First-principles data

ordered Hf0.5Ti0.5N (P-6m2, no. 187), ε_[1-100] = +1%, uniaxial by PBEsol -> mean strain normal to the load axis -0.202 %
ordered Hf0.25Zr0.5Ti0.25O2 (Cm, no. 8) by r2SCAN -> hole effective mass (harmonic mean over directions) 3.403 m_e
Ru5Pt (P-6m2, no. 187), biaxial ε_∥ = +1.5%, (0001) plane by r2SCAN -> V/N 14.1 Å³ per atom
Sr2TiPbO6 (P4/mmm, no. 123) by PBEsol -> mass per unit volume 6.518 g cm⁻³, ⟨d_NN⟩ 2.149 Å, a 5.725 Å, c 4.090 Å, mean distance between the lead site and the 6 closest atoms 2.097 Å
ordered Zn0.4Hg0.6Se0.2Te0.8 (Imm2, no. 44) by Stillinger-Weber (force field) -> frequency of the lowest Γ-point optical mode (negative values denote imaginary frequencies) 36.00 cm^-1
Cu2GaScO4 (P-3m1, no. 164), with the lattice vectors of Cu2GaAlO4 by WC -> calculated minimum direct energy gap 1.914 eV
zinc metavanadate (C2, no. 5), biaxial ε_∥ = +1.5%, (001) plane by PBEsol (remark: doubtful) -> a 10.04 Å, mass per unit volume 3.569 g cm⁻³, distance from zinc to the furthest atom in its first coordination sphere 1.940 Å, out-of-plane strain ε_⊥ for the (001) orientation -0.623 %
SrAl2ZrO6 (I-42m, no. 121) by SevenNet-l3i5 (machine-learned potential) (remark: without LO-TO splitting) -> highest optical phonon frequency at Γ 720 cm^-1